{"compound": "Sr-Ca-Zn compound SrCaZn", "space_group": "P4/nmm", "method": "PET-OMat-S (machine-learned potential)", "remark": "without LO-TO splitting", "highest zone-center phonon frequency [cm⁻¹]": 204}